Calculations on hexagonal close-packed yttrium with rev-vdW-DF2 yield a C66 of 25.8 GPa. Experiment gives it a C66 of 24.7 GPa.